Simulation summary

Cd5ZnS4Se2 (Pmm2), Hg substituting for Cd (next to 2 S and 2 Se), 1 in 20; HSE06 hybrid DFT; ΔE_sub: 1.0 eV
VNbO4 (Cmm2), (100) surface, 9.9 Å film; DFT (PBEsol); specific surface energy: 0.9 J/m²
hexagonal HfB2, Cu substituting for Hf (CuHf), 1/8 substitution; v2-sregTM; density of electronic states g(E) within roughly 0.4 eV on either side of the Fermi level: 0.150 states/eV per atom
Ag4CuS2 (R-3m, #166), (0001) surface, 14.2 Å thick film; DFT-LDA (remark: doubtful: it includes the strain energy of another functional's geometry); specific surface energy: 0.3 J/m²
VMoC (P3m1, #156); BEEF-vdW; density of electronic states g(E) within roughly 0.2 eV on either side of the Fermi level: 0.501 states/eV per atom; average electron speed at the Fermi level: 4.542 10⁵ m/s
Sr2Au3CuGa4 (C222), Sn substituting for Ga (site 1 of 3), 1 in 12; PET-OMat-S (machine-learned potential); ΔE_sub: 0.0 eV
MoCu5 (P2/m, #10); r2SCAN meta-GGA; mean atomic volume: 12 Å3/atom
β-SrHN, (010) surface, 7.8 Å thick film; DFT (PBEsol); ionization potential: 3.1 eV